{"compound": "InRh₃CaGe", "space_group": "P-6m2", "method": "PBEsol", "c44 [GPa]": 68.39, "directionally averaged bare plasma frequency [eV]": 5.216, "intraband plasma frequency ωp (E ∥ ab) [eV]": 2.816, "intraband plasma energy for polarisation parallel to the c axis [eV]": 8.109, "directionally averaged resistivity–mean free path product [10⁻¹⁶ Ω m²]": 11.75, "in-plane ρλ product [10⁻¹⁶ Ω m²]": 29.81}
{"compound": "CdHg2Zn2Se5", "space_group": "I-4m2", "method": "PBEsol", "c44 [GPa]": 25.86, "Poisson's ratio from the Hill-averaged bulk and shear moduli": 0.352, "longitudinal sound velocity vl (polycrystalline) [km/s]": 3.502, "aggregate shear-wave velocity VS [km/s]": 1.674, "Debye temperature from elastic constants [K]": 189.0}
{"compound": "Rh₂Mo", "space_group": "P6₃/mmc", "method": "SevenNet-0 (machine-learned potential)", "c44 [GPa]": 23.80, "Poisson's ratio from the Hill-averaged bulk and shear moduli": 0.418, "longitudinal sound velocity vl (polycrystalline) [km/s]": 5.268, "aggregate shear-wave velocity VS [km/s]": 1.982, "Debye temperature from elastic constants [K]": 272.3}
{"compound": "Zn₄HgCdS₆", "space_group": "P3m1", "method": "PET-OMat-S+D3(BJ) (machine-learned potential)", "c44 [GPa]": 20.58, "Poisson's ratio from the Hill-averaged bulk and shear moduli": 0.340, "longitudinal sound velocity vl (polycrystalline) [km/s]": 4.508, "aggregate shear-wave velocity VS [km/s]": 2.220, "Debye temperature from elastic constants [K]": 267.4}
{"compound": "Na4BaAs2", "space_group": "R-3m", "method": "PET-OMat-S+D3(BJ) (machine-learned potential)", "c44 [GPa]": 16.36, "Poisson's ratio from the Hill-averaged bulk and shear moduli": 0.228, "longitudinal sound velocity vl (polycrystalline) [km/s]": 3.993, "aggregate shear-wave velocity VS [km/s]": 2.371, "Debye temperature from elastic constants [K]": 263.6}
{"compound": "SnNiAgSc", "space_group": "F-43m", "method": "HSE06", "c44 [GPa]": 60.63, "Poisson's ratio from the Hill-averaged bulk and shear moduli": 0.373}
{"compound": "YRuP", "space_group": "P-62m", "method": "PET-OMat-S (machine-learned potential)", "c44 [GPa]": 92.35, "Poisson's ratio from the Hill-averaged bulk and shear moduli": 0.267, "longitudinal sound velocity vl (polycrystalline) [km/s]": 5.732, "aggregate shear-wave velocity VS [km/s]": 3.231, "Debye temperature from elastic constants [K]": 415.9}
{"compound": "Ga₄HgAs₄S", "space_group": "R3m", "method": "PET-OMAD-S (machine-learned potential)", "c44 [GPa]": 28.74, "Poisson's ratio from the Hill-averaged bulk and shear moduli": 0.277, "longitudinal sound velocity vl (polycrystalline) [km/s]": 4.258, "aggregate shear-wave velocity VS [km/s]": 2.365, "Debye temperature from elastic constants [K]": 275.1}